compound  case  method  remark  result
the reaction RuCl2(CO)3* → RuCl2(CO)2* + CO* on Ru/Si-terminated CsCl-type RuSi(110) precovered with 6.2 CH3 per nm²  0.97 nm² cell  RPBE//rev-vdW-DF2  the surface itself rearranges; the layer rearranges into a higher form than its reference, and a lower one may exist; an adsorbed state may be short-lived; the reactant is unbound in this method, so this means little  activation energy from the adsorbed reactant 0.61 eV
Hf(NH$_{2}$)Br$_{2}$(a) → Hf(NH)Br$_{2}$(a) + H(a) on HfN(100)-Hf/N  -  rev-vdW-DF2  this method missed its lab check; the barrier may be too low, as DFT didn't follow the whole path  activation energy from the adsorbed reactant 0.64 eV
dissociation of adsorbed Al(CH$_{3}$)$_{3}$ into adsorbed Al(CH$_{3}$)$_{2}$ and CH$_{3}$ on the Al/Rh-terminated RhAl(110) surface bearing 11.9 F atoms per nm²  1.01 nm² surface supercell  optB88-vdW//rev-vdW-DF2  the same calculation in rev-vdW-DF2 missed its lab check on clean surfaces' barriers; the surface itself rearranges; the layer rearranges into a lower form than its reference; an adsorbed state may be short-lived; it may split as it lands; the layer has a lower arrangement that the search missed; the saddle has no imaginary mode on a rigid slab; counts from the reactant's rearranged layer; may include a further rebuilding of the surface; the top lies below the separated reactants or products  activation energy from the adsorbed reactant -0.02 eV
reaction Ir(EtCp)(chd)* → Ir(chd)* + (EtCp)* on Ir(111) precovered with 7.4 O per nm²  1.61 nm² cell, chd: 1,3-cyclohexadiene  r2SCAN+rVV10//rev-vdW-DF2  the same calculation in rev-vdW-DF2 missed its lab check on clean surfaces' barriers; includes a transfer of charge that depends on the cell, and is probably overstated; an adsorbed state may be short-lived; only an estimate, as no saddle converged  activation energy from the adsorbed reactant 0.52 eV
HCOOH* → COOH* + H* on Ru(0001) precovered with 1.3 hfac nm⁻²  1.59 nm² cell, hfac: hexafluoroacetylacetonate  RPBE//rev-vdW-DF2  an adsorbed state may be short-lived  activation energy from the adsorbed reactant 0.65 eV
surface reaction hfac(ads) → CF$_{3}$C(O)CC(CF$_{3}$)O(ads) + H(ads) on Rh(100)  hfac: hexafluoroacetylacetonate  r2SCAN+rVV10//rev-vdW-DF2  the same calculation in rev-vdW-DF2 missed its lab check  activation energy from the adsorbed reactant 0.54 eV
reaction Al(C2H5)(acac)* → Al(acac)* + C2H5* on Al/Cu-terminated η2-CuAl(001) (axes b < c < a)  acac: acetylacetonate  rev-vdW-DF2  this method missed its lab check; the barrier may be too low, as DFT didn't follow the whole path; a much lower path may exist  activation energy from the adsorbed reactant 1.69 eV
Al(C$_{2}$H$_{5}$)$_{3}$* → Al(C$_{2}$H$_{5}$)$_{2}$* + C$_{2}$H$_{5}$* step on Al-terminated Al$_{3}$Ta(110) already holding 7.2 CH$_{3}$* per nm²  1.4 nm² surface supercell  rev-vdW-DF2  this method missed its lab check on clean surfaces' barriers; it may split as it lands; the layer has a lower arrangement that the search missed; only an estimate, as no saddle converged  activation energy from the adsorbed reactant 1.69 eV
formation of CH$_{2}$* and N* from adsorbed CH$_{2}$N on (010)-oriented ScSi with Sc/Si surface termination (Miller indices for c < a < b)  -  rev-vdW-DF2  this method missed its lab check  activation energy from the adsorbed reactant 1.14 eV
the reaction Ni(PF3)3* → Ni(PF3)2* + PF3* on Ni/Si-terminated NiSi(010) (axes b < a < c)  -  optB88-vdW//rev-vdW-DF2  the same calculation in rev-vdW-DF2 missed its lab check; the surface itself rearranges  activation energy from the adsorbed reactant 0.21 eV
CH$_{3}$CHC* → CH$_{2}$CHC* + H* step on the (101) face of Al/Cu-terminated θ-CuAl$_{2}$  -  r2SCAN+rVV10//rev-vdW-DF2  the same calculation in rev-vdW-DF2 missed its lab check  activation energy from the adsorbed reactant 1.44 eV
reaction NiCp(NO)* → Ni(NO)* + (Cp)* on Al/Ni-terminated NiAl(110) precovered with 2.1 CH3CH(CH2)CH3 per nm²  0.94 nm² surface supercell  RPBE//rev-vdW-DF2  a lower path may have been missed; DFT didn't follow the whole path  activation energy from the adsorbed reactant 2.70 eV; saddle-point energy with respect to the gaseous reactant 2.44 eV
elementary step CH$_{3}$NC(CH$_{3}$)NCH$_{2}$* + * → CH$_{3}$CNCH$_{3}$* + CH$_{2}$N* on Al-terminated Ni$_{2}$Al$_{3}$(10$\bar{1}$1)  -  rev-vdW-DF2  this method missed its lab check; a much lower path may exist  activation energy from the adsorbed reactant 1.34 eV; saddle-point energy with respect to the gaseous reactant -2.73 eV
CCH$_{2}$NH$_{2}$(a) → CCHNH$_{2}$(a) + H(a) on CoSi$_{2}$(110)-Co/Si  -  r2SCAN+rVV10//rev-vdW-DF2  the same calculation in rev-vdW-DF2 missed its lab check  activation energy from the adsorbed reactant 0.97 eV
the reaction BH2OC(CH3)(CHC(CH3)(O))* → BHOC(CH3)(CHC(CH3)(O))* + H* on Mo(111)  -  RPBE//rev-vdW-DF2  a lower, chelated state may have been missed  activation energy from the adsorbed reactant 0.01 eV
fluorine transfer from adsorbed SiF$_{2}$I to the Si-terminated HfSi(210) surface (b < c < a setting) to form adsorbed SiFI  -  r2SCAN+rVV10//rev-vdW-DF2  the same calculation in rev-vdW-DF2 missed its lab check  activation energy from the adsorbed reactant 0.46 eV
dissociation of adsorbed SiH$_{2}$I$_{2}$ into adsorbed SiH$_{2}$I and adsorbed I on Si-terminated MnP-type RhSi(011) (axes b < a < c) precovered with 12.6 Si atoms/nm²  1.58 nm² surface supercell  rev-vdW-DF2  this method missed its lab check on clean surfaces' barriers; the search may have missed a lower arrangement of the layer  activation energy from the adsorbed reactant 0.24 eV; E$_{a}$,rev (from separately adsorbed products) 1.23 eV; saddle-point energy with respect to the gaseous reactant -0.40 eV
TaSi$_{2}$(10$\bar{1}$2) surface reaction TaI$_{5}$* → TaI$_{4}$* + I* (Si-terminated slab, 11.8 at./nm² of preadsorbed Si)  1.53 nm² surface supercell  RPBE//rev-vdW-DF2  an adsorbed state may be short-lived; the saddle has no imaginary mode on a rigid slab; the top lies below the separated reactants or products  activation energy from the adsorbed reactant -0.07 eV
reaction Ti(C6H6)2* → Ti(cyclo[CCHCHCHCHCH])(C6H6)* + H* on N/Ti-terminated TiN(100)  -  RPBE//rev-vdW-DF2  the barrier may be too low, as DFT didn't follow the whole path; the reactant is unbound in this method, so this means little  activation energy from the adsorbed reactant 1.00 eV
elementary step SiHF* → SiH* + F* on the Si-terminated ZrSi$_{2}$(021) surface, axes c < a < b  -  r2SCAN+rVV10//rev-vdW-DF2  the same calculation in rev-vdW-DF2 missed its lab check; the barrier may be too low, as DFT didn't follow the whole path  activation energy from the adsorbed reactant 0.66 eV
CH$_{3}$NCH$_{2}$* → CH$_{3}$NCH* + H* step on Al-terminated D0₂₃-ZrAl$_{3}$(110)  -  optB88-vdW//rev-vdW-DF2  the same calculation in rev-vdW-DF2 missed its lab check  activation energy from the adsorbed reactant 0.74 eV; saddle-point energy with respect to the gaseous reactant -0.90 eV
dissociation of adsorbed cyclo[CH(CH$_{3}$)CH$_{2}$N(CH$_{3}$)$_{2}$SiHO] into cyclo[CH(CH$_{3}$)CH$_{2}$N(CH$_{3}$)$_{2}$SiO]* and H* on Ni(111)  -  r2SCAN+rVV10//rev-vdW-DF2  the same calculation in rev-vdW-DF2 missed its lab check  activation energy from the adsorbed reactant 0.03 eV
Si$_{3}$H$_{8}$* → SiH$_{3}$SiH$_{2}$SiH$_{2}$* + H* step on Si-terminated t-MoSi$_{2}$(112) at a C$_{6}$H$_{6}$ precoverage of 1.8 nm⁻²  1.65 nm² surface supercell  RPBE//rev-vdW-DF2  the reactant is unbound in this method, so this means little  activation energy from the adsorbed reactant 0.69 eV
reaction RuCp2* → Ru(cyclo[CCHCHCHCH])(Cp)* + H* on Al-terminated RuAl(100) precovered with 6.2 CH3 per nm²  1.61 nm² surface supercell  RPBE//rev-vdW-DF2  the reactant is unbound in this method, so this means little  activation energy from the adsorbed reactant 1.75 eV
CH$_{2}$CH(a) → CH$_{2}$C(a) + H(a) on Ti$_{5}$Si$_{3}$(0001)-Si/Ti  -  RPBE//rev-vdW-DF2  the program warned about an electronic state  activation energy from the adsorbed reactant 0.66 eV
reaction Ta(NH2)Cp2* → TaCp2(NH)* + H* on N-terminated ε-TaN(10-11)  -  optB88-vdW//rev-vdW-DF2  the same calculation in rev-vdW-DF2 missed its lab check  activation energy from the adsorbed reactant 1.20 eV